Calculated properties

rhombohedral MnCo<sub>2</sub>Al<sub>4</sub> (R-3m), (0001) face by r²SCAN → work function Φ 4.10 eV
Co3Ge (Pm-3m) by r²SCAN → volume 11.5 Å3/atom
gamma′-V<sub>2</sub>O<sub>5</sub> (Pnma), element: Li by r²SCAN → theoretical specific capacity for lithium insertion 72 mAh/g
orthorhombic Y<sub>2</sub>Pt<sub>3</sub>Si (Pmc2<sub>1</sub>), no spin by r²SCAN → volume 18.9 Å3/atom
monoclinic Ni<sub>3</sub>NbO<sub>6</sub> (P2/c) by r2SCAN+U (remark: the magnetic order is undecided) → maximum atomic magnetic moment μ<sub>max</sub> 1.71 μB, μ_0M_s 0.11 T, FM stabilisation energy against the most favourable competing order -38.2 meV per magnetic atom
RuNF2 (C2/m) by r2SCAN+rVV10 → calculated minimum direct band gap 0.77 eV
tetragonal Nb<sub>2</sub>V<sub>5</sub>MnSiB<sub>4</sub> (P4cc) by r²SCAN (remark: the magnetic order is undecided) → magnetization M 0.04 μB per atom
monoclinic Fe<sub>3</sub>CoSb<sub>4</sub> (P2/m), double counting: fixed, kelvin: 600 by r2SCAN+DMFT at 600 K with a fixed double counting → magnetic-ion character at the poorer band edge in DMFT, set to 0 if gapless or if a wide band determines the gap 0.00 %